With r²SCAN, we obtain for the (110) facet of CaCo$_2$Ga$_3$ intermetallic [Cmcm, orthorhombic] (outermost layer half a layer of Ga, subsurface half a layer of Ga and Ca) an atom-projected moment m of the Co atoms closest to the surface of 1.57 Bohr magnetons.

Calculations on the (10$\bar{1}$1) facet of PdGeF$_6$ [R$\bar{3}$, rhombohedral] (outermost layer half a layer of Pd, subsurface F) with r²SCAN yield an atom-projected moment m of the Pd atoms closest to the surface of 0.01 Bohr magnetons.

With r²SCAN, we obtain for the (110) facet of ScRuGa intermetallic [Imma, orthorhombic] (outermost layer half a layer of RuGa, subsurface Sc) an atom-projected moment m of the Ru atoms closest to the surface of 0.18 Bohr magnetons.

With r2SCAN+U, we obtain for the (001) facet of Co(VO)$_2$(PO$_4$)$_2$ [P2$_1$/c, monoclinic] (outermost layer O, subsurface half a layer of P and 2 O) an atom-projected moment m of the V atoms closest to the surface of 0.03 Bohr magnetons and an atom-projected moment m of the Co atoms closest to the surface of 2.55 Bohr magnetons.

Calculations on the (01$\bar{1}$2) facet of barium ruthenium oxide Ba$_3$Ru$_2$O$_9$ [R$\bar{3}$c, rhombohedral] (outermost layer O, subsurface BaO) with r²SCAN yield an atom-projected moment m of the Ru atoms closest to the surface of 0.81 Bohr magnetons.

With r²SCAN, we obtain for the (10$\bar{1}$1) facet of bismuth iridium oxide Bi$_6$IrO$_{12}$ [R$\bar{3}$, rhombohedral] (outermost layer half a layer of BiO, subsurface half a layer of O, half a layer of O, half a layer of BiO and BiO) an atom-projected moment m of the Ir atoms closest to the surface of 0.67 Bohr magnetons.

With r²SCAN, we obtain for the (111) facet of Heusler Co$_2$MnSn (outermost layer half a layer of Mn, subsurface Co) an atom-projected moment m of the Mn atoms closest to the surface of 3.83 Bohr magnetons and an atom-projected moment m of the Co atoms closest to the surface of 1.52 Bohr magnetons.

With r2SCAN+U, we obtain for FeGaF₆ (11-20) [R-3] (2 F termination above F) an atom-projected moment m of the Fe atoms closest to the surface of 3.84 Bohr magnetons.